Simulation summary

Formula & Symmetry & System & Functional & Remark & Fermi-contact hyperfine coupling a for silicon-29 [MHz] & ²⁹Si anisotropic hyperfine parameter b (with A∥ = a + 2b) [MHz] \\
\hline
4H-SiC & P6$_{3}$mc & Ru interstitial, 4H polytype, charge +1, spin 1/2, about Cs symmetry, nucleus: Si with 4 C at 1.78 to 2.01 Å and 1 Ru at 2.17 Å, 2.17 Å from the atom with the most spin, mean of 2 alike & PBEsol on HSE06 geometries & the isotropic part lacks core polarization & -3.71 & -7.20 \\
diamond cubic Si & Fd-3m & Pt on Si's site next to S on Si's site, charge -1, spin 1/2, about Cs symmetry, nucleus: Si with 1 Pt at 2.35 Å and 3 Si at 2.35 to 2.37 Å, 2.35 Å from the atom with the most spin, mean of 2 alike & hybrid DFT (HSE06) & this charge is never the stable one; the isotropic part lacks core polarization & -133 & -14.3 \\